LDA on r2SCAN+rVV10 geometries gives an O vacancy at the 180° domain wall on (010) in polar orthorhombic (Pca2₁) HfO₂ (with the tetragonal pattern reversed and the polar layers in register, which is locally Pbca, at -2% biaxial strain across the polar axis, charge 0, defect at (0.25, 0.75, 0.25) of the non-polar parent's cell, 3-fold O site, one defect per 52 Å² of wall, wall moving with oxygen crossing the cation plane) (remark: not checked against measurements) an E_b (wall step through the defect, easier direction) of 0.636 eV, a barrier to the wall stepping through the defect in the less favorable direction of 0.718 eV, an overall activation energy for the domain wall to cross the defect, easier direction of 0.842 eV, a largest overall uphill energy for the domain wall to get past the defect, harder of the two directions of 0.861 eV and a pristine-wall migration barrier for the same area of wall of 0.775 eV. LDA on r2SCAN+rVV10 geometries predicts that Zr(Hf) substitutional point defect at the 180° domain wall with (110) wall plane in FE orthorhombic Pca2_1 HfO₂ (with the tetragonal pattern reversed and the polar layers in register, charge 0, defect at (0, 0, 0) of the non-polar parent's cell, one defect per 73 Å² of wall, wall moving with oxygen crossing the cation plane) (remark: not checked against measurements; depends on the cell's width) has an E_b (wall step through the defect, easier direction) of 0.252 eV, a barrier to the wall stepping through the defect in the less favorable direction of 0.253 eV, an overall activation energy for the domain wall to cross the defect, easier direction of 0.274 eV, a largest overall uphill energy for the domain wall to get past the defect, harder of the two directions of 0.275 eV and a pristine-wall migration barrier for the same area of wall of 0.271 eV. PBEsol on r2SCAN+rVV10 geometries gives F_N at the 180° (213̄0) domain wall in wurtzite GaN (an IDB* with a kink every 2½ cells, whose step moves those kinks, charge +2, one defect per 87 Å² of wall) (remark: not checked against measurements; uncorrected for its images' field, which can attract the wall) an E_b (wall step through the defect, easier direction) of 0.665 eV, a barrier to the wall stepping through the defect in the less favorable direction of 0.670 eV, an overall activation energy for the domain wall to cross the defect, easier direction of 1.434 eV and a largest overall uphill energy for the domain wall to get past the defect, harder of the two directions of 1.518 eV. LDA on r2SCAN+rVV10 geometries predicts that Ge in place of Zr at the 180° domain wall on (010) in polar orthorhombic (Pca21) ZrO2 (with the tetragonal pattern kept and the polar layers in register, charge 0, defect at (0, 0, 0) of the non-polar parent's cell, one defect per 54 Å² of wall, wall moving with oxygen staying in its cation tetrahedron) (remark: not checked against measurements; the wall slides freely from some places; may be far too low, as this method favours a form midway through the step) has an E_b (wall step through the defect, easier direction) of 0.082 eV and a barrier to the wall stepping through the defect in the less favorable direction of 0.295 eV. HSE06 on r2SCAN+rVV10 geometries predicts that Zr_Zn at the 180° (213̄0) domain wall in wurtzite ZnO (an IDB* with a kink every 2½ cells, whose step moves those kinks, charge +2, one defect per 89 Å² of wall) (remark: not checked against measurements; uncorrected for its images' field, which can attract the wall) has an E_b (wall step through the defect, easier direction) of 0.111 eV, a barrier to the wall stepping through the defect in the less favorable direction of 0.112 eV, an overall activation energy for the domain wall to cross the defect, easier direction of 0.751 eV and a largest overall uphill energy for the domain wall to get past the defect, harder of the two directions of 0.758 eV. r2SCAN+rVV10 gives V_O at a (110) 180° domain wall in tetragonal PbTiO₃ (with a and b clamped to SrTiO3, charge +2, defect at (0.5, 0.5, 0) of the non-polar parent's cell, one defect per 91 Å² of wall) (remark: not checked against measurements; uncorrected for its images' field, which can attract the wall) an E_b (wall step through the defect, easier direction) of 0.027 eV, a barrier to the wall stepping through the defect in the less favorable direction of 0.028 eV, an overall activation energy for the domain wall to cross the defect, easier direction of 0.614 eV and a largest overall uphill energy for the domain wall to get past the defect, harder of the two directions of 0.615 eV. LDA on r2SCAN+rVV10 geometries predicts that an O vacancy at the 180° domain wall on (010) in polar orthorhombic (Pca2₁) Hf₀.₅Zr₀.₅O₂ (with the tetragonal pattern kept and the polar layers in register, cations ordered in planes that alternate along c, at +1% biaxial strain across the polar axis, charge 0, defect at (0.25, 0.75, 0.25) of the non-polar parent's cell, 3-fold O site, one defect per 53 Å² of wall, wall moving with oxygen staying in its cation tetrahedron) (remark: not checked against measurements; may be far too low, as this method favours a form midway through the step) has an E_b (wall step through the defect, easier direction) of 0.058 eV, a barrier to the wall stepping through the defect in the less favorable direction of 0.067 eV and a pristine-wall migration barrier for the same area of wall of 0.138 eV.